Computed values

formula  symmetry  case  theory  remark  result
B2PAs  P-4m2, no. 115  at 12 gigapascals  hybrid DFT (HSE06)  -  computed smallest direct gap 1.923 eV
Cs2CdMgI2Br4  I4/mmm, no. 139  -  DFT (PBEsol)  without LO-TO splitting  highest zone-center phonon 222 cm⁻¹
InGa4Al2As7  R3m  -  PET-OMat-S (machine-learned potential)  -  elastic constant C44 31.52 GPa; Poisson's ratio (Hill average) 0.248; Vickers hardness (empirical estimate) 5.397 GPa; longitudinal speed of sound in a polycrystal 4.766 km/s; transverse speed of sound in a polycrystal 2.757 km/s; elastic Debye temperature 313.6 K
elpasolite-type Cs2KAgF6  -  -  SCAN  doubtful: a missing or small moment may come from starting with too little spin, or none  density of states within about 0.2 eV of the Fermi level 1.047 states/eV per atom
SrC6  R-3m, no. 166  -  DFT (LDA)  -  density of states within about 0.2 eV of the Fermi level 0.223 states/eV per atom; shear modulus (Hill average) 95.29 GPa; Young's modulus (Hill average) 236.7 GPa; elastic constant C11 675.7 GPa; elastic constant C12 96.55 GPa; elastic constant C13 29.87 GPa
L21 MnCo2Ge  -  -  r2SCAN+rVV10  -  volume 11 Å³ per atom
Pb4CdSnTe6  P-3m1, no. 164  -  B1WC  -  computed smallest direct gap 1.181 eV
ScAu5  F-43m, no. 216  keeping the YAu5 lattice  MS1  -  computed band gap 0.0 eV
ZrMnCo3Cu  R3m, no. 160  -  SevenNet-l3i5 (machine-learned potential)  -  highest zone-centre vibration of the computed cell 312.9 cm⁻¹; energy of mixing from ZrCo4Cu and ZrMn4Cu in the F-43m structure 3.483 meV/atom
La4Ru4Si3Ge  I4mm  at 1 GPa  DFT (r2SCAN)  -  lattice constant a 6.023 Å; lattice constant c 14.18 Å; density 7.208 g/cm³; mean distance to the nearest neighbour 2.648 Å; shortest distance from La to its first shell of neighbours 3.069 Å; longest distance from La to its first shell of neighbours 3.691 Å
In4As2NP  Cm, no. 8  -  DFT (LDA)  -  formation energy -0.1 eV per atom
TlBiCl6  P312, no. 149  -  mTASK  -  hole mass (harmonic mean over directions) 2.868 m_e
TaTiSi2  Pmn21  -  DFT (PBEsol)  -  lowest optical phonon at the zone centre (negative if imaginary) 119.8 cm⁻¹; electron-phonon coupling constant λ 0.410; electrons' mean free path at 300 K 5.583 nm
HfTi3C2As2  P3m1, no. 156  -  vdW-DF3-opt1  doubtful: it includes the strain energy of another functional's geometry  formation energy -1.0 eV per atom
Ba2Zn3CdO6  C2  -  DFT (r2SCAN)  -  static dielectric constant 28
HgGa4Bi4Se  R3m, no. 160  -  DFT (PBEsol)  -  formation energy 0.0 eV per atom